DFT results

According to HSE06 on r2SCAN+rVV10 geometries, polar orthorhombic (Pca21) Hf0.5Zr0.5O2 with Sc on 3.12% of the cation sites and H on 1.56% of the anion sites (stress-free, one quasi-random Zr16Hf15ScO63H cell) (remark: not checked against measurements) has a calculated VBM–CBM gap (counting any defect levels) of 5.65 eV. At the transition-state theory on rev-vdW-DF2//r2SCAN+rVV10 level, the etch step (*O)3Si(OSi(CH3)3) + H2O(g) → (*O)2Si(OH)(OSi(CH3)3) + *OH (H2O breaking the Si-O back bond) on amorphous SiO2 with 2.1 OSiMe3 and 2.1 OH per nm² (at the Si that starts bonded to O at 1.59, O at 1.61, O at 1.65 and O at 1.65 Å, whose 1.65 Å bond breaks, 1.45 nm² cell) (remark: r2SCAN+rVV10 missed its lab check on barriers; one patch of a glass that a learned potential made; one site of one small amorphous model) shows a log10 of the forward rate per vacant site (s⁻¹) from the gas at a reactant partial pressure of 1 Torr and 25 °C of -11.2, a log10 of the forward rate per vacant site (s⁻¹) from the gas at a reactant partial pressure of 1 Torr and 250 °C of -5.8, a log10 of the forward rate per vacant site (s⁻¹) from the gas at a reactant partial pressure of 1 Torr and 600 °C of -2.8, a log10 of the elementary-step rate constant in s⁻¹ from the adsorbed state at T = 25 °C of -5.8, a log10 of the elementary-step rate constant in s⁻¹ from the adsorbed state at T = 250 °C of 1.3 and a log10 of the elementary-step rate constant in s⁻¹ from the adsorbed state at T = 600 °C of 5.1.